Crystal & Space group & System & Functional & Remark & Result \\
\hline
IGZO (InGaZnO₄) & #10 & pair made of an indium monovacancy and substitutional aluminum on the gallium site, chemically ordered alloy & hybrid DFT (HSE06) & Al_Ga–v_In(-2) can rearrange into a lower defect; Al_Ga–v_In can rearrange into a lower defect & binding energy (positive if they attract) (Al_Ga(0) + v_In(-2) → Al_Ga–v_In(-2)) 0.02 eV \\
hafnium oxide (HfO₂) & #29 & pair made of substitutional titanium on the hafnium site and substitutional magnesium on the hafnium site & hybrid DFT (HSE06) & the host may rearrange around Mg_Hf–Ti_Hf(+1); a lower state of Mg_Hf–Ti_Hf(+1) may be missing; the host may rearrange around Mg_Hf(+1); the host may rearrange around Ti_Hf(+2) & binding energy (positive if they attract) (Fermi level at the host's own trapped hole's level) 0.60 eV \\